Computed values

Within PBEsol+D3(BJ)-ATM+SOC, InTaSe4 (space group No. 65) (with the lattice vectors of BiTaSe4) is found to have a density of states N(E) averaged over approximately EF ± 0.2 eV of 0.260 states/eV per atom.
Within r2SCAN, KBiHf2O6 (space group No. 123) is found to have a computed lowest direct band-gap energy E_dir of 3.284 eV.